Simulation summary

Crystal  Symmetry  Case  Theory  Result
LiSc5Zr3N9  Fmm2  -  DFT (r2SCAN)  lowest principal value of ρe-ph at 300 K from r2SCAN with any correction for spin-orbit interaction 16.77 μΩ-cm
Ni3CdZn2Al12  P4/mmm  spin-orbit: if heavy  DFT (r2SCAN)  lowest principal value of ρe-ph at 300 K from r2SCAN with any correction for spin-orbit interaction 6.05 μΩ-cm; r2SCAN electrical resistivity anisotropy ratio (max/min, including any SOC correction) 2.56; ρph(77 K) from Ziman's formula (r2SCAN, with any SOC correction) 0.80 μΩ-cm; r2SCAN phonon-limited temperature coefficient of resistivity α at 300 K with any correction for spin-orbit coupling 0.396 % per K; τ_Drude (300 K, r2SCAN, SOC-corrected where applicable) 17.1 fs; unscreened free-carrier plasma energy (r2SCAN meta-GGA, any SOC correction included) 6.13 eV